We ran DFT (r2SCAN) on PbCd4Al12S21 (Fmm2) and found that its rigidity modulus is 22 GPa and its Young's modulus of elasticity is 55 GPa.

We ran DFT (r2SCAN) on Zr5Pd6Sn9 (P2221) and found that its ΔEf is -0.7 eV atom⁻¹.

When ZrMo2N4 (Pnnm) is calculated with DFT (r2SCAN), the atomic volume is 11 A^3/atom.

We ran DFT (r2SCAN) on Ni9Al4Si12 (F-43m) and found that its density ρ is 5.01 g/cm3, its energy above the convex hull of competing phases is 40 meV atom⁻¹, its crystal binding energy relative to isolated atoms is 4.94 eV atom⁻¹ and its DOS at the Fermi level is 0.20 per eV per atom.

We ran hybrid DFT (HSE06) on Na3BeZn2P3 (Cmcm) and found that its calculated band-gap energy is 2.1 eV.

When MgBe4Se2S3 (Imm2) is calculated with r²SCAN+rVV10, the rigidity modulus is 48 GPa and the Young's modulus of elasticity is 121 GPa.

We ran DFT (r2SCAN) on Ti4TaN5 (I4/m) and found that its ΔEf is -1.8 eV atom⁻¹.

When a B4AsP3(21-30) slab (P63mc) is calculated with r²SCAN+rVV10, the surface energy γ is 1.8 J m⁻².

We ran r²SCAN+rVV10 on ordered In0.5Al0.5P (I-42d) and found that its atomic volume is 23 A^3/atom.

When Fe3CoRh4 (Im-3m) is calculated with DFT (r2SCAN), the density ρ is 9.95 g/cm3, the energy above the convex hull of competing phases is 4 meV atom⁻¹, the crystal binding energy relative to isolated atoms is 5.24 eV atom⁻¹ and the DOS at the Fermi level is 0.54 per eV per atom.

When LiAl5Te8 (C2) is calculated with r²SCAN+rVV10, the ΔEf is -0.6 eV atom⁻¹.

We ran DFT (r2SCAN) on Ru2GaGe (Fm-3m) and found that its density ρ is 10.60 g/cm3, its energy above the convex hull of competing phases is 1 meV atom⁻¹, its crystal binding energy relative to isolated atoms is 5.12 eV atom⁻¹ and its DOS at the Fermi level is 0.48 per eV per atom.

When Y2ScPtC (Cmcm) is calculated with DFT (r2SCAN) (remark: the magnetic order is undecided), the magnetization M is 0.1 Bohr magnetons per atom.

When Ni6GeP2 (P-62m) is calculated with DFT (r2SCAN), the atomic volume is 11 A^3/atom.

When La3Co4Si2B2Br (I-4m2) is calculated with DFT (r2SCAN), the magnetization M is 0.0 Bohr magnetons per atom.

When Al5Si18C20PN4 (P1) is calculated with HSEsol, the atomic volume is 10 A^3/atom.